Computed values

Ba₂Ti₂S₅O (space group I4/mmm) / MACE-MPA-0 (machine-learned potential) (remark: doubtful: the cell and its end members may not have kept one structure) / alloy formation enthalpy from the Pm-3m parent compounds BaTiO₃ and BaTiS₃ -9.223 meV atom⁻¹